Calculated properties

substitutional N on the Si site near the Si(001) surface covered with SiO2, 1.5 Å into the Si from interface 2, at a site bonded to 2 O + 2 Si / HISS (remark: one site in one model; shallow levels aren't counted; a nearby site is lower; a lower state of another sort isn't counted; includes a wider rearrangement of the stack; its rebonding leaves an atom further out short of a bond) / stable charge state at the Si VBM: 1 e / equilibrium defect charge for the Fermi level at E_C of Si: -1 e
P on Si's site with added H near the interface of HfO2/SiO2 on Si(001), 3.1 Å into the Si from interface 1, the upper (001) face of Si against SiO2 / HSE06 (remark: one site in one model; shallow levels aren't counted; the passivant doesn't stay bonded at the defect) / stable charge state at the Si VBM: 2 e / equilibrium defect charge for the Fermi level at E_C of Si: 0.00 e